We ran PET-MAD-S 1.6 (machine-learned potential) on MoCu$_{2}$ (space group R-3m, No. 166) and found that its formation energy per atom is 0.33 eV/atom.

We ran r2SCAN on TlCdAsCl$_{6}$ (space group P312, No. 149) and found that its hole conductivity effective mass (directional harmonic mean) is 1.318 mₑ.

When MgWPt$_{2}$ (space group P4/mmm, No. 123) is calculated with r2SCAN, the density of states within about 0.2 eV of the Fermi energy is 0.483 states/eV per atom, the directionally averaged bare plasma frequency is 6.001 eV, the Drude ħω_p (ab-plane component) is 6.367 eV, the c-axis Drude plasma frequency is 5.192 eV, the product of resistivity and electron mean free path, averaged over directions is 9.898 10⁻¹⁶ Ω m² and the basal-plane resistivity scaling figure of merit (ρ$_{0λ}$) is 9.216 10⁻¹⁶ Ω m².

When LaBiAl$_{2}$O$_{6}$ (space group R3, No. 146) (+3% biaxial strain in the (0001) plane, other dimensions held) is calculated with r2SCAN (remark: doubtful), the double refraction (n$_{e}$ − n$_{o}$) is -0.055.

When V$_{5}$Mo (space group P-3m1, No. 164) (-1.2% biaxial strain in the (0001) plane) is calculated with PBEsol (remark: without LO-TO splitting), the highest optical phonon frequency at Γ is 293 1/cm.

When B1 SiC is calculated with HSE06, the theoretical E$_{gap}$ is 0.00 eV. When SiC (hexagonal, P63mc) is measured, the band gap is 2.86 eV (single crystal, 300 K, indirect, optical absorption).

We ran HSE06 on WPt4Al3 (space group P4/mmm) and found that its density of states within about 0.2 eV of the Fermi energy is 0.375 states/eV per atom.

When Ag$_{2}$MnPbS$_{4}$ (space group I-42m, No. 121) is calculated with HSE06 (remark: doubtful: it relaxed to a cell whose proportions differ from the given one's by over 8%), the max. atomic spin moment m$_{s}$ is 4.474 μB.

When TaRh$_{2}$ (space group P6$_{3}$/mmc, No. 194) is calculated with HISS+SOC, the theoretical E$_{gap}$ is 0.00 eV.

When CaSn$_{2}$Sb (space group P4/mmm, No. 123) is calculated with MACE-MPA-0 (machine-learned potential), the volume per atom is 27.7 Å3/atom.

When ScTiIrGa (space group P4mm, No. 99) is calculated with vdW-DF, the formation energy per atom is -0.71 eV/atom.

When TcPd$_{2}$PtO$_{6}$ (space group Cmmm, No. 65) is calculated with r2SCAN, the lowest optical phonon frequency at Γ (imaginary shown as negative) is 106.9 1/cm.